Simulation summary

Formula, Case, Method, Remark, Free-electron count per dopant
β-Ga₂O₃:I (C2/m) with [I] = 3.2×10²¹ cm⁻³ (5.56% of the O sites), "periodic charge-neutral dopants, site bordering 3 Ga (1 fourfold-coordinated), lattice of the undoped crystal from r2SCAN, no spin-orbit coupling", TASK on r²SCAN geometries, not checked against measurements, 1
Zn2SnO4 (P4122) with Sb on 6.25% of the Zn sites (1.5×10²¹ cm⁻³), "periodic array of neutral dopants, site beside 4 O, at the undoped r2SCAN lattice, site symmetry 2, no spin-orbit coupling", HSE06 on r²SCAN geometries, not checked against measurements; one dopant per cell can't show mixed charge states, 1
"Se-doped BAs (F-43m, 5.7×10²⁰ cm⁻³, 1.56% of As sites substituted)", "periodic dopants in the neutral charge state, lattice vectors of the r2SCAN-relaxed undoped host, spin-orbit effects omitted", TASK on r²SCAN geometries, not checked against measurements, 1
α-Ga₂O₃ (R-3c) containing 2.6×10²¹ cm⁻³ substitutional Sn on Ga sites (6.25% site fraction), "periodic dopants in the neutral charge state, lattice vectors of the r2SCAN-relaxed undoped host, spin-orbit effects omitted", r2SCAN, not checked against measurements, 1